{"compound": "Si", "system": "platinum-nitrogen pair (PtSi–NSi), charge 0, spin 1/2, about C1 symmetry, nucleus: Si with 1 Pt at 2.34 Å and 3 Si at 2.35 to 2.40 Å, 2.34 Å from the atom with the most spin", "method": "DD-PBE0 on HSE06 geometries", "remark": "this charge is never the stable one; the isotropic part lacks core polarization", "Fermi-contact hyperfine coupling a for silicon-29 [MHz]": -35.6, "anisotropic part b of the silicon-29 hyperfine interaction (where A∥ = a + 2b) [MHz]": -6.51}
{"compound": "sinoite (Si2N2O)", "system": "nitrogen-on-oxygen antisite defect (NO), charge 0, spin 1/2, about Cs symmetry, nucleus: Si with 1 O at 1.62 Å and 3 N at 1.72 Å, 4.17 Å from the atom with the most spin, mean of 2 alike", "method": "r²SCAN on HSE06 geometries", "remark": "the isotropic part lacks core polarization", "Fermi-contact hyperfine coupling a for silicon-29 [MHz]": -4.62, "anisotropic part b of the silicon-29 hyperfine interaction (where A∥ = a + 2b) [MHz]": -0.68}
{"compound": "4H-SiC", "space_group": "P63mc", "system": "hydrogen-carbon pair (H_{i}–C_{i}), 4H polytype, charge 0, spin 1/2, about Cs symmetry, nucleus: Si with 4 C at 1.81 to 1.89 Å, 2.59 Å from the atom with the most spin, mean of 2 alike", "method": "DFT-HSE06", "remark": "the isotropic part lacks core polarization", "Fermi-contact hyperfine coupling a for silicon-29 [MHz]": -86.4, "anisotropic part b of the silicon-29 hyperfine interaction (where A∥ = a + 2b) [MHz]": -7.14}
{"compound": "β-Si3N4", "space_group": "P63/m", "system": "oxygen-phosphorus pair (O_{i}–P_{Si}), charge 0, spin 1/2, about Cs symmetry, nucleus: Si with 4 N at 1.73 to 1.74 Å, 3.35 Å from the atom with the most spin, mean of 2 alike", "method": "r²SCAN on HSE06 geometries", "remark": "the isotropic part lacks core polarization", "Fermi-contact hyperfine coupling a for silicon-29 [MHz]": 2.98, "anisotropic part b of the silicon-29 hyperfine interaction (where A∥ = a + 2b) [MHz]": -0.62}
{"compound": "α-quartz SiO2", "space_group": "P3221", "system": "Al on Si's site, charge 0, spin 1/2, about C1 symmetry, nucleus: Si with 4 O at 1.60 to 1.62 Å, 3.99 Å from the atom with the most spin", "method": "r²SCAN on HSE06 geometries", "remark": "HSE06, which gave the structure, may spread the hole too far; the isotropic part lacks core polarization", "Fermi-contact hyperfine coupling a for silicon-29 [MHz]": 10.2, "anisotropic part b of the silicon-29 hyperfine interaction (where A∥ = a + 2b) [MHz]": -0.60}